Computed values

R3m-phase InGaZnO<sub>4</sub> doped on the Ga site at Ce/(Ce + Ga) = 11.1 at.% (1.4×10²¹ Ce atoms/cm³) (Ga and Zn on separate crystal planes, periodically arranged neutral dopants, cell fixed to the undoped r2SCAN one, spin-orbit interaction omitted) was studied in LAK on r2SCAN geometries (remark: not checked against measurements; dopant states pin the Fermi level, so the carrier count is an estimate), where its mean energy of the lowest majority-spin Ce f level in the conduction band (above the valence band edge) equals 2.60 eV, its bottom of the lowest majority-spin Ce f level in the conduction band (above the valence band edge) equals 2.50 eV, its top of the lowest majority-spin Ce f level in the conduction band (above the valence band edge) equals 2.65 eV, its filling of the lowest majority-spin Ce f level in the conduction band equals 95 % and its share on Ce of the lowest majority-spin Ce f level in the conduction band equals 86 %.